First-principles data

Task: estimate the DFT (r2SCAN) result for a Ru-for-Al substitution in Al3Ti (space group #139) (the lowest of the inequivalent sites) (remark: not checked against measurements).
Answer: defect formation energy of dissolved Ru, chemical potentials fixed by bulk Ru and bulk Al 0.34 eV

Task: estimate the transition-state theory on HSE06-D3(BJ)//r2SCAN+rVV10 result for the reaction [C4H12NSi]* + RuCpEt(CO)2 → [C4H12NSi]Ru(C5H5)Et(CO)* + CO (RuCpEt(CO)2 = dicarbonyl(cyclopentadienyl)(ethyl)ruthenium) at a full inhibitor layer of bis(dimethylamino)dimethylsilane (bound by SiMe2(NMe2)2 + H* → SiC4H12N* + C2H7N; 0.7 per nm²) on methyl-functionalized amorphous SiO2 (model of SiOCH) with 2.8 Si-CH3/nm² and 1.4 OH/nm² (1.45 nm² cell, gas at 10 Pa) (remark: not checked against measurements; from a constrained structure, not a true saddle; one patch of a glass that a learned potential made; the slab may have a lower form; with estimated vibrations).
Answer: log10 of the net turnover frequency in s⁻¹ at 150 °C, neglecting competing reactions -25.1, log10 of the net turnover frequency in s⁻¹ at 250 °C, neglecting competing reactions -20.6 and log10 of the net turnover frequency in s⁻¹ at 350 °C, neglecting competing reactions -17.6

Q: What does r2SCAN + Landauer transport give for Ni substituting for Al at the Σ5 (210)[001] symmetric tilt grain boundary in L12 Al3Sc (2.68 solute atoms per nm²) (remark: this method missed its lab check on pure metals' clean boundaries; may not be converged)?
A: The solute contribution to the specific grain boundary resistance is 0.92 fΩ m², the AR is 2.46 fΩ m², the mean probability of electron backscattering at the interface is 58.6 % and the areal Landauer conductance is 0.2385 ×10¹⁵ S/m².

Task: estimate the LAK on r2SCAN geometries result for a Zn atom (bonded to 4 O at 1.90 to 2.04 Å) in amorphous gallium-zinc oxide (2:1 Ga:Zn) (defect-free, quenched sample 2) (remark: such values missed their lab check; a learned potential made the glass; the sign means little, as η is near 1).
Answer: QCC C_Q for Zn-67 16.5 MHz

Task: estimate the r2SCAN ΔSCF on r2SCAN+rVV10 geometries result for an S atom (bonded to 2 H, and to 2 Mo of the surface) of intact adsorbed H2S on bare Mo(110) (coverage 0.89 per nm²) (remark: not checked against measurements; at best metastable, as a reacted form is lower).
Answer: work-function-corrected S 2p3/2 binding energy shift vs. S with 2 bonded H neighbours in H2S vapour (Φ of the adsorbate-free surface added) -1.33 eV, initial-state S 2p3/2 binding energy shift (vs. S bound to 2 H in gaseous H2S, work function of the adsorbate-free surface added) 2.54 eV and relaxation contribution to the S 2p3/2 chemical shift relative to S bonded to 2 H in the free H2S molecule, after addition of the adsorbate-free substrate's work function -3.87 eV

Q: What does DFT (PBEsol) give for polar orthorhombic (Pca21) HfO2 with In on 12.5% of the cation sites and Ta on 12.5% of the cation sites (stress-free, one quasi-random Hf24In4Ta4O64 cell, uniform polarization reversal with oxygen crossing the cation planes, through Pbcm) (remark: the same calculation in r2SCAN+rVV10 missed its lab check; real films switch at far lower fields)?
A: The intrinsic coercive field from max. dE/dP along the path, forward switching is 19.2 MV/cm and the intrinsic switching field from the maximum slope of the energy path, backward is 17.3 MV/cm.

Q: What does DFT (PBEsol) give for the band of the Si-H stretch of SiH bonded to three Si (3 modes per cell) at the reacting site after the step Si-H* + MoO2Cl2 → Si-MoO2Cl* + HCl on Si(111), with one H on each top Si atom (1.2 nm² cell) (remark: the product may have lower forms)?
A: The intensity-weighted centroid of the harmonic frequencies is 2104 cm^-1.

In experiments on GaN (P63mc), the defect level below the conduction band is 32.6 meV (for O, donor, tentative impurity identification, optical measurements). In experiments on GaN (wurtzite, P63mc), the defect level below the conduction band is 0.03 eV (for O, donor, on N site).
Task: estimate the DD-RSH-CAM + a hydrogenic model with r2SCAN's band mass result for an O-for-N substitution in wurtzite GaN (space group #186) (remark: this method missed its lab check).
Answer: trap level Et − Ev (+1/0) 3.61 eV and trap depth Ec − Et (+1/0) 0.03 eV

Task: estimate the HSE06 (partly with r2SCAN force constants) + T-matrix and Boltzmann transport result for Si on Sb's site in zinc-blende GaSb (space group F-43m) (charge -1, no free-carrier scattering, 1e20 defects/cm³) (remark: the same calculation in r2SCAN missed its lab check on dopants that give free carriers; the defect's scattering is probably a little low).
Answer: LTC at 300 K with the defect modelled solely by changes in interatomic force constants 37.9 W/(m K)

Q: What does DFT (r2SCAN) give for a Ga atom (bonded to 4 O; 3.34 Å from the defect) at interstitial H (charge -1; as H on metal; nearest metals Ga at 1.5 Å, Ga at 2.9 Å, Ga at 2.9 Å, Ga at 3.0 Å and Ga at 3.3 Å) in Ga2O3 in the amorphous state (remark: not checked against measurements; a learned potential made the glass; usually not the lowest form at this charge; without the cell's charged background, about 0.2 eV higher per unit of positive charge; with the core hole its sign may differ)?
A: The Ga 1s binding energy shift in the initial-state approximation, relative to the Ga mean in the pristine film is -0.12 eV and the ΔEB(Ga 1s, initial state) with respect to the same site in the defect-free cell is -0.02 eV.

Q: What does ωB97M-V/SMD//B3LYP-D4 give for the second transition state in the aqueous cleavage of the Ge-N bond of Ge(OH)3-NHGeH3 (a cluster model of germanium oxynitride) by HF2⁻ (3 further explicit waters, etchant at 1 mol/L, associative path; at this point: Ge-F forms)?
A: The Wiberg bond index of the Ge–N bond to the leaving group is 0.49, the IAO net charge q(Ge) of the central atom is 1.70 e, the intrinsic atomic orbital (IAO) charge of the departing nitrogen is -0.86 e and the Ge-F WBO (bond being formed) is 0.14.

Task: estimate the DFT (LDA) result for Pca2_1 HfO2:Mo with 6.25% Mo and 3.12% charge-compensating vacancies, both on the cation sublattice (stress-free, one quasi-random Hf29Mo2O64 cell, uniform polarization reversal with oxygen crossing the cation planes, through Pbcm) (remark: the same calculation in r2SCAN+rVV10 missed its lab check; real films switch at far lower fields).
Answer: intrinsic coercive field from max. dE/dP along the path, forward switching 20.3 MV/cm and intrinsic switching field from the maximum slope of the energy path, backward 22.4 MV/cm